{"formula": "InGaZnO4 in a low-density amorphous state at 5.24 g/cm³", "case": "O atom (neighbours Ga at 1.89 Å (which has 4 O), Ga at 1.91 Å (5 O), Zn at 2.04 Å (4 O), In at 2.42 Å (5 O)), defect-free, quenched sample 2, 1 eV broadening, energy scale calibrated to ZnO's measured peak", "xc": "r2SCAN with a full core hole", "remark": "not checked against measurements; a learned potential made the glass", "O K-edge absorption cross section at the 1st of 2 peaks [Mb]": 1.43, "σ_abs at O K-edge peak 2 of 2 [Mb]": 0.54}